Computed values

When SrCaMnS$_3$ [Pnma] is calculated with DFT-r2SCAN, the mean Bader basin volume (Sr) is 18.3 Å³, the mean Bader basin volume (Ca) is 14.1 Å³, the mean Bader basin volume (Mn) is 12.8 Å³ and the mean Bader basin volume (S) is 30.4 Å³.
We ran DFT-r2SCAN on Ac$_3$InGa$_5$O$_{14}$ [P321] and found that its mean Bader basin volume (In) is 11.3 Å³, its mean Bader basin volume (Ga) is 8.6 Å³, its mean Bader basin volume (Ac) is 21.9 Å³ and its mean Bader basin volume (O) is 14.6 Å³.
When Yb$_2$S$_3$ [Pnma] is calculated with DFT-r2SCAN, the mean Bader basin volume (Yb) is 14.3 Å³ and the mean Bader basin volume (S) is 25.4 Å³.
We ran r²SCAN+rVV10 on K$_5$PaTe$_5$ [C2/m] and found that its mean Bader basin volume (K) is 23.1 Å³, its mean Bader basin volume (Pa) is 23.3 Å³ and its mean Bader basin volume (Te) is 56.9 Å³.
We ran DFT-r2SCAN on CuAuAl$_2$S$_4$ [I$\bar{4}$2m] and found that its mean Bader basin volume (Cu) is 13.7 Å³, its mean Bader basin volume (Au) is 24.1 Å³, its mean Bader basin volume (Al) is 5.4 Å³ and its mean Bader basin volume (S) is 26.9 Å³.
We ran r²SCAN+U on Ba$_4$Fe$_2$PtO$_{10}$ [Cmce] and found that its mean Bader basin volume (Ba) is 22.8 Å³, its mean Bader basin volume (Fe) is 7.0 Å³, its mean Bader basin volume (Pt) is 11.9 Å³ and its mean Bader basin volume (O) is 13.2 Å³.
We ran DFT-r2SCAN on La8CoPt2 [C2/m] and found that its mean Bader basin volume (La) is 32.4 Å³, its mean Bader basin volume (Co) is 25.6 Å³ and its mean Bader basin volume (Pt) is 33.8 Å³.
When Co2NbIn [Fm-3m] is calculated with DFT-r2SCAN, the mean Bader basin volume (Co) is 13.8 Å³, the mean Bader basin volume (Nb) is 14.2 Å³ and the mean Bader basin volume (In) is 16.0 Å³.
When RbPaF$_6$ [Cmme] is calculated with r²SCAN+rVV10, the mean Bader basin volume (Rb) is 25.5 Å³, the mean Bader basin volume (Pa) is 14.7 Å³ and the mean Bader basin volume (F) is 15.5 Å³.
We ran r²SCAN+U on BaCaNiF$_7$ [P2$_1$/c] and found that its mean Bader basin volume (Ba) is 23.8 Å³, its mean Bader basin volume (Ca) is 11.5 Å³, its mean Bader basin volume (Ni) is 7.1 Å³ and its mean Bader basin volume (F) is 13.8 Å³.
We ran DFT-r2SCAN on Sr$_3$La(CN$_2$)$_2$F$_5$ [Cm] and found that its mean Bader basin volume (Sr) is 16.6 Å³, its mean Bader basin volume (La) is 17.6 Å³, its mean Bader basin volume (C) is 6.5 Å³, its mean Bader basin volume (N) is 17.2 Å³ and its mean Bader basin volume (F) is 13.3 Å³.
When Ag$_7$Nb(SO$_4$)$_6$ [R$\bar{3}$] is calculated with DFT-r2SCAN, the mean Bader basin volume (Ag) is 19.9 Å³, the mean Bader basin volume (Nb) is 8.9 Å³, the mean Bader basin volume (S) is 3.6 Å³ and the mean Bader basin volume (O) is 14.5 Å³.
When MnZrS4 [P2/m] is calculated with r²SCAN+rVV10, the mean Bader basin volume (Mn) is 9.3 Å³, the mean Bader basin volume (Zr) is 12.1 Å³ and the mean Bader basin volume (S) is 25.3 Å³.
When AcCoN3 [C2/m] is calculated with DFT-r2SCAN, the mean Bader basin volume (Co) is 15.3 Å³, the mean Bader basin volume (Ac) is 25.1 Å³ and the mean Bader basin volume (N) is 14.5 Å³.
We ran DFT-r2SCAN on Na$_3$Cd$_2$IrO$_6$ [C2/m] and found that its mean Bader basin volume (Na) is 8.0 Å³, its mean Bader basin volume (Cd) is 14.7 Å³, its mean Bader basin volume (Ir) is 11.5 Å³ and its mean Bader basin volume (O) is 13.8 Å³.
When Rb6I2BrCl2 [C2/m] is calculated with r²SCAN+rVV10, the mean Bader basin volume (Rb) is 33.5 Å³, the mean Bader basin volume (I) is 64.1 Å³, the mean Bader basin volume (Br) is 50.6 Å³ and the mean Bader basin volume (Cl) is 42.8 Å³.